harmonic transition-state theory on r2SCAN+rVV10//rev-vdW-DF2 gives the surface step Al(CH3)3(ads) → Al(CH3)2(ads) + CH3(ads) on Al/Rh-terminated RhAl(110) with a preadsorbed PF3 coverage of 3.0 nm⁻² (lateral cell area: 1.01 nm²) (remark: the same calculation in rev-vdW-DF2 missed its lab check on clean surfaces' barriers) a log10 of the backward rate constant in s⁻¹ (300 °C, per site at unit coverages) of 7.8 and a log10 of the reaction probability per collision from the gas (300 °C, if the layer doesn't block it) of 0.0. harmonic transition-state theory on rev-vdW-DF2 predicts that the reaction W(Cp)* + O* → W(cyclo[CCHCHCHCH])* + OH* on W(110) (remark: this method missed its lab check on barriers; an adsorbate's ring lies on the surface, and has nearly left its metal) has a log10 of the backward rate constant in s⁻¹ (300 °C, per site at unit coverages) of 8.9. harmonic transition-state theory on optB88-vdW//rev-vdW-DF2 gives the reaction Si2H6* + Cl* → SiH3SiH2* + HCl* on Ni/Si-terminated NiSi(111) precovered with 6.9 Cl per nm² (1.16 nm² cell) (remark: the same calculation in rev-vdW-DF2 missed its lab check on clean surfaces' barriers; the surface itself rearranges) a log10 of the backward rate constant in s⁻¹ (300 °C, per site at unit coverages) of 1.5. harmonic transition-state theory on rev-vdW-DF2 predicts that the reaction ZrCl2* + H* → ZrCl* + HCl* on Al-terminated D023-ZrAl3(110) (remark: this method missed its lab check on barriers) has a log10 of the backward rate constant in s⁻¹ (300 °C, per site at unit coverages) of 12.0. harmonic transition-state theory on optB88-vdW//rev-vdW-DF2 predicts that the surface step AlI3* + NiCl2* → AlClI3* + NiCl* on the aluminum-terminated (10-11) face of Ni2Al3 (remark: the same calculation in rev-vdW-DF2 missed its lab check on barriers; an adsorbate has partly split; further bonds break past the saddle) has a log10 of the backward rate constant in s⁻¹ (300 °C, per site at unit coverages) of 5.5. harmonic transition-state theory on r2SCAN+rVV10//rev-vdW-DF2 predicts that the dissociation of adsorbed CNH into adsorbed CN and H on the Si/Ti-terminated Ti5Si3(0001) surface (remark: the same calculation in rev-vdW-DF2 missed its lab check on barriers; run without spin, with rev-vdW-DF2's change with spin added; the program warned about an electronic state) has a log10 of the backward rate constant in s⁻¹ (300 °C, per site at unit coverages) of 3.8. harmonic transition-state theory on optB88-vdW//rev-vdW-DF2 gives the reaction Ru(tmm)(CO)3* + O* → Ru(CO)3* + CH2C(CH2)CH2O* on Ru(0001) (tmm: trimethylenemethane) (remark: the same calculation in rev-vdW-DF2 missed its lab check on barriers; a ligand is bound by another atom than usual; DFT didn't follow the whole path) a log10 of the backward rate constant in s⁻¹ (300 °C, per site at unit coverages) of -0.9. harmonic transition-state theory on optB88-vdW//rev-vdW-DF2 predicts that the reaction Al(Me-amd)Cl2* → AlCl2* + Me-amd* on Al-terminated NiAl(100) (Me-amd: N,N'-dimethylacetamidinate) (remark: the same calculation in rev-vdW-DF2 missed its lab check on barriers; a lower minimum than the products' lies just after the saddle) has a log10 of the backward rate constant in s⁻¹ (300 °C, per site at unit coverages) of 9.3.